rev-vdW-DF2 predicts that an ordered monolayer of the thiol C11H25NS (R-SH → RS* + ½ H2, R = 11-aminoundecyl) on bare Cu(111) substrate (coverage 5.21 molecules nm⁻², 2 per surface cell) (remark: not checked against measurements) has a work function of the bare surface of 5.07 eV. optB88-vdW on rev-vdW-DF2 geometries predicts that an ordered monolayer of the carboxylic acid C13H10O2 (R-COOH → RCOO* + ½ H2, R = biphenyl-4-yl) on bare W(110) (4.04 molecules per nm², 2 per cell) (remark: not checked against measurements; noisy by about 0.05 eV) has a work function of the bare surface of 5.07 eV. optB88-vdW on rev-vdW-DF2 geometries gives an ordered monolayer of the alkyne C14H26 (R-C≡CH → RCC* + ½ H2, R = dodecyl) on bare Ru(0001) (4.54 molecules per nm², 2 per cell) (remark: not checked against measurements; noisy by about 0.05 eV) a work function of the bare surface of 5.32 eV. BEEF-vdW on rev-vdW-DF2 geometries predicts that an ordered monolayer of the carboxylic acid C19H38O2 (R-COOH → RCOO* + ½ H2, R = octadecyl) on bare Ir(111) substrate (coverage 3.93 molecules nm⁻², 1 per surface cell) (remark: not checked against measurements) has a work function of the bare surface of 5.71 eV. optB88-vdW on rev-vdW-DF2 geometries gives an ordered monolayer of the carboxylic acid C13H23F3O2 (R-COOH → RCOO* + ½ H2, R = 12,12,12-trifluorododecyl) on bare Mo(110) (3.58 molecules per nm², 1 per cell) (remark: not checked against measurements; noisy by about 0.05 eV) a work function of the bare surface of 4.85 eV.